| formula | case | functional | remark | mean size of the quadrupole coupling C_Q of ¹⁷O (over all) [MHz] | mean size of the quadrupole coupling C_Q of ¹⁷O (over the 45 bonded to 3 metals) [MHz] | mean size of the quadrupole coupling C_Q of ¹⁷O (over the 51 bonded to 4 metals) [MHz] |
|---|---|---|---|---|---|---|
| amorphous indium gallium zinc oxide with an atomic ratio of In:Ga:Zn = 3:1:2 | 96 O atoms, undefected host, quenched structure no. 5 | r2SCAN with semicore states | such values missed their lab check; a learned potential made the glass | 3.48 | 4.70 | 2.40 |